Calculated properties

According to DFT (r2SCAN), Ca on Y's site in cubic Y2O3 (space group Ia-3) (on the 8a site with 6 O neighbours at a mean 2.28 Å) has a Bader charge of the Ca atom in charge state -1 of 1.57 e.
According to r²SCAN+rVV10, a top Ca atom (originally bonded to 7 F) carrying 2 acac (the surface has 2 F fewer) on (111) surface of CaF₂ (A = 1.52 nm² per surface cell) (remark: crowded by its periodic images) has an atomic charge of Ca from Bader analysis of 1.70 e, a total Bader charge on the ligands of -1.70 e, an outward relaxation of the Ca atom of 0.12 Å, a minimum Ca-surface bond length of 2.33 Å and a remaining back-bond count of the Ca atom to the surface of 6.
At the r²SCAN+rVV10 level, Ca substituting for W in tungstenite (WS₂) (space group P6₃/mmc) shows a Bader charge of the Ca atom in charge state 0 of 1.31 e and a Bader charge of the Ca atom in charge state -1 of 1.30 e.
According to r²SCAN+rVV10, Ca substituting for B in hexagonal BN has a Bader charge of the Ca atom in charge state +1 of 1.53 e, a Bader charge of the Ca atom in charge state 0 of 1.48 e and a Bader charge of the Ca atom in charge state -1 of 1.43 e.